Simulation summary

Within PBE, the neutral point defect V_O (site 1 of 5) in B-type scandia (C2/m, no. 12) (calculated in a cell of 45 atoms) is found to have a mean outward NN displacement Δr around the defect of 0.008 Å and a maximum atomic displacement in the host lattice of 0.074 Å.